Simulation summary

DFT-r2SCAN gives rhombohedral La$_6$CoIn$_2$C (R$\bar{3}$, no. 148) an interband ε2 (3 eV) of 12 and an interband ε2 (5 eV) of 6.5. DFT-r2SCAN predicts that tetragonal Fe$_7$Ir (P4/mmm, no. 123) has an interband ε2 (0.5 eV) of 57, an interband ε2 (0.75 eV) of 41, an interband ε2 (1 eV) of 34, an interband ε2 (1.25 eV) of 31, an interband ε2 (1.5 eV) of 27 and an interband ε2 (2 eV) of 21. DFT-r2SCAN predicts that monoclinic Y$_2$AuSn (P2$_1$/m, no. 11) has an interband ε2 (0.5 eV) of 38, an interband ε2 (0.75 eV) of 14, an interband ε2 (1 eV) of 14, an interband ε2 (1.25 eV) of 17, an interband ε2 (1.5 eV) of 22 and an interband ε2 (2 eV) of 17. DFT-r2SCAN gives tetragonal La$_2$YCoSn (P4/mmm, no. 123) an interband ε2 (0.5 eV) of 20, an interband ε2 (0.75 eV) of 25, an interband ε2 (1 eV) of 31, an interband ε2 (1.25 eV) of 25, an interband ε2 (1.5 eV) of 23 and an interband ε2 (2 eV) of 16.